At the ωB97M-V//ωB97X-D3(BJ) level, gaseous Sc(iPr)Cl2 (name: dichloro(isopropyl)scandium) shows a Sc 3d character of the excess-electron orbital in the rearranged anion of 58 %, a Sc 4s character of the excess-electron orbital in the rearranged anion of 26 %, a proportion of the rearranged anion's extra-electron orbital not accounted for by shells occupied in the isolated atoms of 15 % and a root-mean-square radius of the orbital occupied by the excess electron in the rearranged anion of 1.7 Å.